Computed values

formula & symmetry & system & method & T$_{C}$ from force-theorem J$_{ij}$ [K] & experiment \\
\hline
RbCr5Te4Se4 & C2/m & transition: Curie & PBE force theorem, Monte Carlo & 184 & - \\
Sr2MnOsO6 & C2/c & transition: Curie & PBE force theorem, Monte Carlo & 495 & - \\
rhombohedral lithium vanadium fluoride (LiVF$_{3}$) & R3c & transition: Curie & PBE force theorem, Monte Carlo & 12 & - \\
Co2MnGe & Fm-3m & transition: Curie & PBE force theorem, Monte Carlo & 968 & Curie temperature 905 K \\
Fe4H & I-42m & transition: Curie & PBE force theorem, Monte Carlo & 1605 & - \\
monoclinic intermetallic Ni$_{11}$Zn & C2/m & transition: Curie & PBE force theorem, Monte Carlo & 283 & - \\
trigonal cobalt manganese fluoride (CoMn$_{2}$F$_{6}$) & P$\bar{3}$1m & transition: Curie & PBE force theorem, Monte Carlo & 268 & - \\
monoclinic cesium chromium selenide (CsCr$_{5}$Se$_{8}$) & C2/m & transition: Curie & PBE force theorem, Monte Carlo & 250 & - \\
cubic manganese nickel hydride (Mn$_{2}$Ni$_{6}$H) & Fm$\bar{3}$m & transition: Curie & PBE force theorem, Monte Carlo & 915 & - \\
tetragonal manganese iron nitride (MnFe$_{2}$N) & I4/mmm & transition: Curie & PBE force theorem, Monte Carlo & 1275 & - \\
cubic lithium iron chromium selenide (LiFeCr$_{4}$Se$_{8}$) & F$\bar{4}$3m & transition: Curie & PBE force theorem, Monte Carlo & 293 & - \\
orthorhombic manganese cobalt silicide (MnCoSi) & Ima2 & transition: Curie & PBE force theorem, Monte Carlo & 769 & - \\
orthorhombic zirconium iron silicide (ZrFeSi) & Pnma & transition: Curie & PBE force theorem, Monte Carlo & 534 & - \\
cubic iron zinc indium hydride (Fe$_{6}$ZnInH$_{2}$) & Fm$\bar{3}$m & transition: Curie & PBE force theorem, Monte Carlo & 1047 & - \\
tetragonal vanadium manganese nickel antimonide (VMnNi$_{2}$Sb$_{2}$) & I$\bar{4}$2d & transition: Curie & PBE force theorem, Monte Carlo & 489 & - \\
tetragonal cobalt phosphide (Co$_{9}$P) & P4/m & transition: Curie & PBE force theorem, Monte Carlo & 956 & - \\